FeCu4S4 [I-42m, No. 121], at 3 GPa by r2SCAN+rVV10 -> volume per atom 15.9 Å3/atom
LiAg2SbS4 [I-4] by r2SCAN -> volume per atom 23.3 Å3/atom